Compound, System, Method, sum of atomic spin populations over the first reactant
an intermediate of the gas-phase ligand exchange Co(Me-amd)2 + BH3 → CoH(Me-amd) + BH2N(C(CH3)(NCH3))(CH3), "quartet, with both the old and the new bonds; Me-amd: N,N'-dimethylacetamidinate", ωB97X-D3(BJ), 2.89
first-order saddle point on the gas-phase ligand-exchange pathway from WH3Br2 + SiH4 to WH4Br + SiH3Br, on the doublet potential energy surface, ωB97X-D3(BJ), 0.78